Simulation summary

SrCu$_{2}$Si (P6$_{3}$/mmc) by PET-MAD-S 1.6 (machine-learned potential) => elastic stiffness constant C$_{44}$ 18.52 GPa, ν$_{H}$ 0.274, v$_{L}$ (polycrystal) 4.881 km s⁻¹, shear sound speed (polycrystalline) 2.725 km s⁻¹, θ$_{D}$ from the mean sound velocity 334.5 K